Calculated properties

Calculations on As2 Cs8 Se1 [Immm, orthorhombic] with r2SCAN + spin-orbit coupling yield a valence-band spin splitting Δv of 0.00 meV, a valence-band linear Rashba/Dresselhaus spin-splitting coefficient of 0.00 eV Å, an energy separation of the spin-split conduction bands of 0.00 meV and a conduction band spin splitting parameter αc of 0.00 eV Å.

Calculations on lithium calcium borate [Pbca, orthorhombic] with r2SCAN + spin-orbit coupling yield a valence-band spin splitting Δv of 0.00 meV, a valence-band linear Rashba/Dresselhaus spin-splitting coefficient of 0.00 eV Å, an energy separation of the spin-split conduction bands of 0.00 meV and a conduction band spin splitting parameter αc of 0.00 eV Å.